Computed values

AsP5Y6(010) (C2/m, monoclinic), 17.9 Å film | GAM (remark: doubtful: it includes the strain energy of another functional's geometry) | surface energy 1.38 J/m2
Ni3Sr2(100) (Immm, orthorhombic), 8.4 Å film | BLYP | surface energy 0.98 J/m2
IrPt4Sc5(101) (P4/mmm, tetragonal), 12.8 Å film | vdW-DF-cx (remark: doubtful: it includes the strain energy of another functional's geometry) | surface energy 2.32 J/m2
O2Pb(001) (Pnma, orthorhombic), 14.1 Å film | HSE06 (remark: doubtful: it includes the strain energy of another functional's geometry) | surface energy 0.91 J/m2
Pb4SnS5 (I4/m), (100) surface, 4.6 Å film | PBEsol | surface energy 0.44 J/m2
Cu7Ni2(10-10) (P-31m, trigonal), 15.0 Å film | r2SCAN+rVV10 | surface energy 2.43 J/m2
ordered In0.5Al0.5As0.25Sb0.75(010) (P1, triclinic), 8.8 Å film | r2SCAN | surface energy 0.51 J/m2
Cu2SiSe3 (Imm2), (010) surface, 11.5 Å film | r2SCAN | surface energy 0.28 J/m2
La2NiY(001) (Pnma, orthorhombic), 9.4 Å film | LDA (remark: doubtful: it includes the strain energy of another functional's geometry) | surface energy 1.01 J/m2
CuHf2Si4(001) (Cmcm, orthorhombic), 5.5 Å film | BEEF-vdW (remark: doubtful: it includes the strain energy of another functional's geometry) | surface energy 1.95 J/m2
Sn2Ge3C (Imm2), (100) surface, 3.9 Å film | PBEsol | surface energy 0.57 J/m2
IrSSb(010) (Pca2_1, orthorhombic), 6.0 Å film | r2SCAN+rVV10 | surface energy 1.75 J/m2
Cu2HgS2Se2Si(110) (Fmm2, orthorhombic), 8.3 Å film | r2SCAN+SOC (remark: doubtful: it includes the strain energy of another functional's geometry) | surface energy 0.57 J/m2
Au8SnZn2(100) (C2/m, monoclinic), 14.1 Å film | PBEsol | surface energy 1.10 J/m2
NbCo3 (R-3m), (0001) surface, 14.4 Å film | r2SCAN (remark: doubtful) | surface energy 2.08 J/m2
LaPd2SbP (P4/nmm), (100) surface, 4.5 Å film | HSE06 (remark: doubtful: it includes the strain energy of another functional's geometry) | surface energy 0.87 J/m2